Simulation summary

transition-state theory on HSE06-D3(BJ)//r2SCAN+rVV10 gives the etch step (*Si)2(*SiCl)Si• + C2F6(g) → (*Si)2(*SiCl)SiF + CF3(CF2)(g) (the dangling bond taking F from C2F6) on Si(100)-(2×1), with one Cl on each dimer atom (1.18 nm² cell) (remark: this method missed its lab check on barriers; semilocal DFT tends to lower or remove radicals' barriers) a log10 of the rate of crossing the barrier in s⁻¹ (from the gas at 1 Torr, per free site, 25 °C) of -16.6, a log10 of the rate of crossing the barrier in s⁻¹ (from the gas at 1 Torr, per free site, 250 °C) of -8.4, a log10 of the rate of crossing the barrier in s⁻¹ (from the gas at 1 Torr, per free site, 600 °C) of -3.8, a log10 of the rate constant of crossing the barrier in s⁻¹ (from the adsorbed state, 25 °C) of -7.9 and a log10 of the rate constant of crossing the barrier in s⁻¹ (from the adsorbed state, 250 °C) of 1.1.